DFT results

At the r²SCAN+rVV10 level, the reaction O-H* + O-InMe2* → (O)2InMe* + CH4 (later ligand exchange; following O-H* + InMe3 → O-InMe2* + CH4; the grafted In is bonded to two O of the surface) on monoclinic HfO2(001) bearing 7.6 bridging OH per nm² (hydroxylated) (computational cell spanning 1.06 nm^2) shows a TS bond length of the new H-C bond of 1.37 Å, a saddle-point distance R(O···H) of the bond broken in the reaction of 1.28 Å, a saddle-point distance R(In···C) of the bond broken in the reaction of 2.40 Å and a lower limit of the transition-state imaginary vibrational frequency of 1299 cm^-1.

At the PBE0-D3(BJ) on r²SCAN+rVV10 geometries level, the reaction Si-O + NH3 → Si-NH2 + H-O of one molecule with one Si-O bond in densified glassy SiO2 (for cleavage of one 1.64 Å bond selected for a low transition-state energy, where the attacked Si has 4 O neighbors and the departing O has 2 Si neighbors, with an Si–O–Si angle of 122°) (remark: the same calculation in r2SCAN+rVV10 missed its lab check on reaction energies; the glass is a bond-switching model) shows an energy of reaction from the separated gas molecule and glass, negative when energetically favored of -0.07 eV.

At the r²SCAN+rVV10 level, a top Zr atom (originally bonded to 6 F) carrying 3 acac (the surface has 3 F fewer) on amorphous ZrF4 (a-ZrF4) (in-plane supercell area: 1.39 nm2) (remark: a state may be metastable; crowded by its periodic images; one site of one small amorphous model) shows a Bader charge of the Zr atom of 2.87 e, a total ligand charge from Bader analysis of -1.80 e, a Δz(Zr), outward positive of 0.12 Å, a smallest bond length linking the zirconium atom to the surface of 2.18 Å and a number of unbroken bonds between the Zr atom and the surface of 5.

At the HISS + one-dimensional multiphonon theory with HSE06 coupling level, In at the Ga position neighboring Zn at the Ga position in gallium nitride GaN (overall spin moment 1 μB when the defect charge is 0, 0 μB when it is -1) (remark: the carrier changes its orbital on the way; from an extrapolated curve; near or past the s-wave limit, so it only shows fast capture; such values missed their lab check badly, and real capture can be far faster) shows a direct multiphonon hole capture cross-section at room temperature, charge state -1 of 9.9e-14 cm².

At the harmonic transition-state theory on RPBE//rev-vdW-DF2 level, the reaction N2H4* → NH2NH* + H* on Ru(0001) precovered with 5.9 C2H5 per nm² (1.02 nm² cell) shows a log10(k_rev/s⁻¹) at 300 °C, per site at unit coverages of 1.3.

According to LAK with a full core hole on r²SCAN geometries, an O atom (neighbours Ga at 1.83 Å (which has 4 O), Ga at 1.99 Å (5 O), In at 2.18 Å (6 O)) in amorphous In-Ga-Zn oxide (In:Ga:Zn = 2:3:1) (defect-free, quenched sample 7, 1 eV broadening, energy scale calibrated to ZnO's measured peak) (remark: such values missed their lab check; a learned potential made the glass) has an oxygen K-edge XAS onset (0.25 Mb cross-section threshold) of 532.00 eV, a normalized first moment of the O K-edge XAS spectrum over 528–548 eV of 538.73 eV, a photon energy of the 1st of 4 absorption maxima at the oxygen K edge of 533.5 eV, an O K-edge XAS peak position (peak 2 of 4) of 538.5 eV, a position of the 3rd of 4 oxygen K-edge X-ray absorption peaks of 540.1 eV and an O K-edge NEXAFS peak position (4th of 4) of 546.3 eV.

At the r²SCAN level, an O atom (bonded to 3 In; 3.87 Å from the defect) at an O vacancy holding two H (charge 0; as two H on metals; the missing O was bonded to 2 In and 1 Zn; nearest metals Zn at 1.9 Å, In at 2.2 Å, In at 2.4 Å, Zn at 3.2 Å and In at 3.4 Å) in amorphous In-Zn oxide (In:Zn = 5:1) (remark: such values missed their lab check; a learned potential made the glass; the structure isn't a minimum in HSE06) shows an electric quadrupole coupling constant C_Q of the O-17 nucleus of 3.03 MHz and an EFG tensor asymmetry of 0.88.

According to PBEsol, the band of the symmetric C-H stretch of CH3 bonded to N (5 modes per cell) at the reacting site after the step HfCp(NMe2)3 → Hf(C5H5)(NMe2)2* + NMe2* on unpassivated Si(100) reconstructed into asymmetric dimers with p(2×2) periodicity (slab model with a cell area of 1.2 nm²) (remark: the product may have lower forms) has a d_avg of the bonds involved in the stretching mode of 1.110 Å.

According to HSE06, Al on Si's site next to a vacancy of O in HfSiO4 [I41/amd] (charge 0, spin 1/2, about Cs symmetry, nucleus: Si with 4 O at 1.63 to 1.65 Å, 5.46 Å from the atom with the most spin) (remark: the isotropic part lacks core polarization) has a ²⁹Si a_iso of -17.6 MHz and a ²⁹Si anisotropic HFCC A_aniso (A∥ = A_iso + 2A_aniso) of -0.70 MHz.

According to HSE06 on r²SCAN geometries, a Ga atom (bonded to 5 O at 1.86 to 2.09 Å) in amorphous indium-gallium oxide (2:1 In:Ga) (melt-quench model no. 6, without defects) (remark: such values missed their lab check; a learned potential made the glass; the sign means little, as η is near 1) has a ⁷¹Ga quadrupole coupling constant (C_Q) of -10.8 MHz.

According to r²SCAN, P transport along the coincidence interface of Rh(111) with α-Al2O3(0001), Al-terminated (3:1 coincidence cell, rotation angle 30°, Al2O3 strained by -2.2% and -2.2%) (remark: this method missed its lab check; an idealized interface; the cell's two interfaces act on each other across the thin layer) has a Q ∥ [-101] (incl. any defect formation) of 1.47 eV, a Q ∥ [1-21] (incl. any defect formation) of 1.47 eV, an activation energy in the easiest direction minus the bulk value of -0.60 eV and an activation energy of the triple product sδD_gb minus that of bulk diffusion (easiest direction) of -1.46 eV.

At the r²SCAN+rVV10 level, the band of the skeletal bend at N bonded to two C and two W (mixed with the skeletal bend at W bonded to N and 10 W; the 3rd highest in wavenumber of 3 such; one mode per cell) at the reacting site after the step SiMe3(NMe2) → SiMe3* + NMe2* on adsorbate-free W(110) (slab model with a cell area of 1.1 nm²) (remark: such values missed their lab check in r2SCAN+rVV10; the product may have lower forms) shows a harmonic frequency ω of 316 cm^-1 and a harmonic wavenumber after deuteration (H → D) of 286 cm^-1.

According to LAK on r²SCAN geometries, anatase TiO2 (I41/amd) with Zr/(Zr+Ti) = 6.25% (1.8×10²¹ cm⁻³) (periodically repeated neutral dopants, lattice constants fixed at the undoped r2SCAN values, no SOC) (remark: not checked against measurements) has an rms electron–impurity matrix element times supercell volume at momentum transfer 0.66 Å⁻¹, 0.12 eV from the band edge of 35 eV Å³.

According to rev-vdW-DF2 on r²SCAN+rVV10 geometries, the reaction Ga-O + NH3 → Ga-NH2 + H-O of one molecule with one Ga-O bond in InGaZnO4 in non-crystalline form (for cleavage of one typical Ga–O bond of length 1.84 Å, Ga center bound to 4 O, departing O bound to 2 Ga and 1 Zn, angles at O of 115° and 122° to the bond) (remark: not checked against measurements; a learned potential made the glass; other bonds change too; the search is unsure in glasses with a metal; includes a lasting rearrangement of the glass) has a pre-reactive complex energy relative to the separated reactants (free molecule and empty glass) of 1.43 eV.

According to transition-state theory with Eckart tunneling on PBE0-D3(BJ)//ωB97X-D3(BJ), the gas-phase protolysis Ti(CH3)2Cp2 + CH3OH → Ti(CH3O)(CH3)Cp2 + CH4 (remark: the same calculation in ωB97M-V missed its lab check on rates) has a log10 rate constant (cm3 molecule-1 s-1, 100 °C, high-P limit) of -24.5, a log10 rate constant (cm3 molecule-1 s-1, 200 °C, high-P limit) of -22.6, a log10 rate constant (cm3 molecule-1 s-1, 300 °C, high-P limit) of -21.3 and a log10 rate constant (cm3 molecule-1 s-1, 400 °C, high-P limit) of -20.4.

At the HSE06 level, Li at the Zr position in zirconium oxide ZrO2 [P42/nmc, No. 137] (remark: the host's gap may be too narrow) shows a (3+/2+) thermodynamic transition level above the valence band edge of 0.90 eV and a (3+/2+) thermodynamic transition level below the conduction band edge of 4.81 eV.

At the ωB97X-D3(BJ) level, gaseous Cu(OH)(iPr-amd)⁻ (singlet, rearranged, anion of: (N,N'-diisopropylacetamidinato)(hydroxo)copper) shows a zero-point energy of 6.979 eV.

At the harmonic transition-state theory on optB88-vdW//rev-vdW-DF2 level, the elementary step CCHCHCHCCHCHC* → CHCHCHC* + CCHCHC* on Rh(111) at an O precoverage of 6.0 nm⁻² (periodic surface cell of 1.01 square nanometres) (remark: the same calculation in rev-vdW-DF2 missed its lab check on clean surfaces' barriers; the layer rearranges into a higher form than its reference, and a lower one may exist) shows a log10 of the forward rate constant in s⁻¹ at 200 °C of 1.4, a log10 of the forward rate constant in s⁻¹ at 300 °C of 3.5 and a log10 of the forward rate constant in s⁻¹ at 400 °C of 4.9.

According to rev-vdW-DF2//r²SCAN+rVV10, the etch step *IrO2 + *O → IrO3(g) (the Ir is an adatom, and takes O from the terrace) on Ir(111) at a terrace loading of 8.8 O/nm² (in-plane supercell area: 1.02 nm2) (remark: not checked against measurements; a higher saddle may lie on the way; its electronic state is in doubt) has a ΔE‡ of 0.68 eV and an E_TS − E_products(ads) of 0.92 eV.

According to TASK on r²SCAN geometries, bulk AlAs (F-43m) in which Mg substitutes for 6.25% of the Al (N_Mg = 1.4×10²¹ cm⁻³) (periodically repeated neutral dopants, lattice constants fixed at the undoped r2SCAN values, no SOC) (remark: not checked against measurements) has a hole Fermi energy E_v − E_F of the undoped host at equal hole density in the rigid-band approximation of 0.232 eV and an electronic density of states at E_F from the undoped band structure, held rigid with the same number of valence band holes of 8.8e+21 per eV per cm³.

According to r²SCAN on r²SCAN+rVV10 geometries, an O atom (bonded to C and Hf, and to Cu of the surface; one of 2 alike) of intact adsorbed Hf(OtBu)4 on bare Cu(111) (coverage 0.67 per nm²) has a Bader atomic charge q(O) in the electronic ground state of -1.21 e, a Bader charge on O in the core-hole state, including the charge of the hole of -0.74 e and an increase in the adsorbate's Bader electron population with the core hole (an overestimate of the charge transfer) of 0.48.

At the harmonic transition-state theory on optB88-vdW//rev-vdW-DF2 level, F atom transfer from adsorbed SiF3I to the Si-terminated Mo5Si3(110) surface, leaving SiF2I* (remark: the same calculation in rev-vdW-DF2 missed its lab check on barriers; the saddle is mainly another motion than the bond's breaking) shows a log10 of the forward rate constant in s⁻¹ at 200 °C of 2.6, a log10 of the forward rate constant in s⁻¹ at 300 °C of 4.2, a log10 of the forward rate constant in s⁻¹ at 400 °C of 5.4, a log10(k_rev/s⁻¹) at 300 °C, per site at unit coverages of -0.8 and a log10 of the probability of reaction per surface impingement from the gas at 300 °C of -8.7.

According to r²SCAN, the phosphorus vacancy in the core of the 30° P-core Shockley partial in indium phosphide InP [F-43m, No. 216] (Burgers vector 1/6⟨112⟩, line along ⟨110⟩, glide plane (111), core structure: glide set, with its core atoms paired along the line, one defect per 16.7 Å of line) has a distance of the lowest-energy site from the dislocation core centre, charge state -1 of 0.6 Å and an excess Voronoi volume of its most stable site in the clean dislocation core, for charge state -1 of -4.3 %.

According to HSE06 (partly with r²SCAN force constants) + T-matrix and Boltzmann transport, interstitial P in 3C-SiC [F-43m] (charge +1, no free-carrier scattering) (remark: the same calculation in r2SCAN missed its lab check on dopants that give free carriers; the defect's scattering is probably a little low; may not be converged in the phonon mesh; from a small supercell, whose images affect the defect strongly) has a κ_L at room temperature with 1 × 10¹⁷ defects/cm³ of 538 W m-1 K-1, a phonon thermal conductivity at room temperature and a defect density of 1 × 10¹⁸ cm⁻³ of 511 W m-1 K-1, a phononic thermal conductivity at room temperature with 1 × 10¹⁹ defects per cubic centimetre of 383 W m-1 K-1 and a lattice thermal conductivity κ_L (300 K, 1e20 defects/cm³) of 192 W m-1 K-1.